First-principles data

According to r²SCAN, TaNbVO<sub>6</sub> (tantalum niobium vanadium oxide) (space group Cm) (remark: doubtful) has a CBM effective mass of 1.51 m_0.